| formula | symmetry | system | method | remark | result |
|---|---|---|---|---|---|
| Ba2CN2BrI | Cm | - | DD-r2SCANH | - | theoretical largest E$_g$ near the Fermi energy 6.313 eV; theoretical energy of the lowest unoccupied state relative to the highest occupied state 6.313 eV |
| monoclinic Mg$_6$RhAg | C2/m, #12 | In$_\text{Mg}$ (13-fold site), site fraction 1/24 | r2SCAN | - | ΔE$_{sub}$ -0.18 eV |
| monoclinic YFe$_2$O$_4$ | C2/m, #12 | V$_\text{O}^{0}$ (next to 1 Fe), simulation box of 28 atoms | r2SCAN | doubtful: a label or description may not fit the structure that was computed | net spin magnetic moment per cell 0.069 μB; largest on-site spin moment 3.718 μB |
| orthorhombic Cd$_3$HgS$_2$SeTe | Amm2, #38 | - | r2SCAN | - | average nearest-neighbor distance around Hg (CN = 4) 2.662 Å |
| CoPdSi | P4/nmm | Ga substituting for Si, 1 in 8 | r2SCAN+rVV10 | - | ΔE$_{sub}$ 0.50 eV |
| InGeS3 | P-31m | sheet, 1 layer | r2SCAN+D3(BJ)-ATM | - | cleavage energy 0.22 J/m^2 |
| InGa3Al3As7 | R3m | neutral Al-on-As antisite (site 3 of 7), 42-atom cell, from the pure elements | PBEsol | doubtful: it relaxed to a cell whose proportions differ from the given one's by over 8% | E$_f$ 2.57 eV |
| tetragonal CdAs$_2$ | P4$_1$2$_1$2, #92 | (0 0 1) surface, 15.5 Å thick | PET-OMAD-S (machine-learned potential) | - | surface energy γ 0.32 J/m^2 |
| Ga2Se3 | C2/m | neutral Se vacancy (site 1 of 3), 30-atom cell, Ga-rich | r2SCAN+D4 | - | E$_f$ 1.46 eV |
| monoclinic InGaAlSb$_3$ | P2, #3 | Tl$_\text{In}$, site fraction 1/4 | HSE06 | doubtful: it includes the strain energy of another functional's geometry | ΔE$_{sub}$ 0.66 eV |
| tetragonal Zr$_2$N | I4$_1$/amd, #141 | (0 0 1) surface, 11.9 Å thick | r2SCAN | - | density of states N(E) averaged over approximately E$_F$ ± 0.2 eV 0.479 states/eV per atom |
| tetragonal Zr$_4$ZnSb | P4/mcc, #124 | (1 0 1) surface, 4.3 Å thick | SG4 | doubtful: it includes the strain energy of another functional's geometry | surface energy γ 1.58 J/m^2 |
| triclinic AlPSSe$_3$ | P1, #1 | Sb$_\text{S}$, site fraction 1/8 | PBEsol | - | net spin magnetic moment per cell 1 μB; largest on-site spin moment 0.253 μB |
| orthorhombic B$_5$PAs$_2$Sb$_2$ | Imm2, #44 | - | PBEsol | - | theoretical lowest direct bandgap 0.297 eV |
| CaZnSn | P63mc | (10-10) surface, 8.0 Å film | r2SCAN | - | avg. NN distance r$_{NN}$ 2.824 Å; extent of the slab's atomic coordinates along the surface normal 6.936 Å; closest atom–atom distance 2.645 Å |
| In3GaSe2S2 | Cm | - | r2SCAN+D3(BJ) | - | heat of formation -0.67 eV/atom |